With r2SCAN, we obtain for brittle cleavage along a (111) sheet of Ca solutes occupying Ir lattice sites in Ir (iridium) in Fm-3m (Γ_Ca = 3.91 nm⁻² (1 per 4 primitive 2D cells), cell charge q = 0, cleaved between atomic planes spaced by 2.22 Å) (remark: not checked against measurements) a Griffith work of fracture after relaxation (both fracture surfaces together) of 3.71 J/m2.
Calculations on brittle cleavage along a (111) sheet of S solutes occupying Cu lattice sites in Cu (copper) in Fm-3m (Γ_S = 6.03 nm⁻² (1 per 3 primitive 2D cells), cell charge q = 0, cleaved between atomic planes spaced by 2.06 Å) with r²SCAN+rVV10 on r²SCAN geometries (remark: not checked against measurements) yield a Griffith work of fracture after relaxation (both fracture surfaces together) of 2.16 J/m2.